DFT results

formula & symmetry & system & functional & remark & result \\
\hline
gas-phase dissociative electron attachment e⁻ + Rh(hfac) → Rh + hfac⁻ & - & hfac: hexafluoroacetylacetonato & PBE0-D3(BJ)//ωB97X-D3(BJ) & not checked against measurements; a ground state's spin is unsure; an atom's spin-orbit lowering may be too small & thermodynamic energy threshold E$_{thr}$ at 0 K -0.34 eV \\
zirconium trialuminide & I4/mmm & random distribution of zirconium vacancies, D023 structure, 2.9 per 100 lattice sites, or 12% of the Zr sites & PBEsol & - & rms displacement u$_{rms}$ of atoms from their lattice sites 0.06 Å; largest principal strain against the perfect crystal at equal volume (in any cell, uncertain by up to 2 points) 0.4 % \\
bare Mo(110) slab & - & Ga atom (bonded to 3 C, and to 3 Mo of the surface) of intact adsorbed GaEt3, coverage 0.89 per nm² & RPBE ΔSCF on r2SCAN+rVV10 geometries & its lab check passed, but had no case like this; its calibration, in a metal, may not carry over; at best metastable, as a reacted form is lower & Ga 2p3/2 core-level binding energy (CLBE, Fermi-level reference, aligned to one measured peak) 1115.99 eV \\
amorphous Ga2O3 & - & O atom (bonded to 3 Ga; 3.46 Å from the defect) at an O vacancy (charge 0; the missing O was bonded to 3 Ga; nearest metals Ga at 1.3 Å, Ga at 1.8 Å, Ga at 1.9 Å, Ga at 3.2 Å and Ga at 3.4 Å) & LAK on r2SCAN geometries & such values missed their lab check; a learned potential made the glass; includes a lasting rearrangement of the glass & oxygen-17 quadrupolar coupling C_Q 5.72 MHz \\